1. aqueous-phase Si–H hydrolysis of SiF₃-H by H2O, 3 further explicit waters, in pure water, associative path: DLPNO-CCSD(T)/CBS//B3LYP-D4 plus ωB97M-V/SMD solvation (remark: this method missed its lab check; no saddle was found, so a constrained structure stands in for it; in ωB97M-V/SMD it lies below a neighboring minimum, so is no barrier from that side) ΔG_TS1 relative to the sum of the isolated reactants (Si–O bond making, T = 25 °C) 24.7 kJ/mol
2. a free-standing (100) film of 10 cation layers cut from α-PbO2-type (Pbcn) TiO2, indexed on a 4.5 × 5.5 × 4.9 Å cell, bare: one-shot HSE06 on r2SCAN+rVV10 orbitals and geometries (remark: not checked against measurements; one-shot gaps come out too wide in this compound; the k-mesh can miss a band edge) electron affinity (EA) based on the bulk conduction band edge, averaged over the top and bottom surfaces 4.23 eV